Crystal	Symmetry	Case	Functional	Remark	Average electron effective mass [mₑ]	experiment
ferroelectric NbLiO3	No. 161	-	RPBE	doubtful	1.42	-
Mg2Zn2S3Te	Pmm2	-	PBE+D3(BJ)	-	0.19	-
tetragonal TiPbO3	No. 99	-	PBEsol	doubtful: it relaxed to a cell whose proportions differ from the given one's by over 8%	0.80	-
PtTiSi	No. 216	-	mBJ	-	0.57	-
cubic ZrBaO3	-	-	PBE	-	0.51	-
4H-ZnS	-	-	AM05	-	0.18	ZnS (phase not stated): electron mass = 0.28 m_e (at Γ)
Sr2SeSO6	P-1	2 + 2 superlattice	revPBE+D3(BJ)	doubtful	1.72	-
chalcopyrite GaCuS2	-	-	r2SCAN	-	0.16	electron mass = 0.13 m_e (phase-shift-difference)
ideal beta-cristobalite GeO2	-	-	GLLB-SC	-	0.38	-
GaY2ScN4	No. 166	-	AM05	-	0.30	-
Sn2MgI6	No. 162	-	LDA	-	0.27	-
GaInAl2P2As2	No. 160	1 + 1 superlattice	PBE	-	0.10	-